crystal; case; method; new Si-O bond length in the product [Å]
α-cristobalite SiO2(101) with a single-silanol density of 4.9 nm⁻²; "reaction Ta-O-H* + SiH(NMe2)3 → Ta-O-SiH(NMe2)2* + HNMe2 (next cycle's ligand exchange; following O-H* + TaCl5 → O-TaCl4* + HCl and then O-TaCl4* + H2O → O-TaCl3(OH)* + HCl and then O-TaCl3(OH)* + H2O → O-TaCl2(OH)2* + HCl and then O-TaCl2(OH)2* + H2O → O-TaCl(OH)3* + HCl and then O-TaCl(OH)3* + H2O → O-Ta(OH)4* + HCl; the grafted Ta is bonded to one O and one OH of the surface), A_cell = 1.63 nm²"; r2SCAN+rVV10; 1.66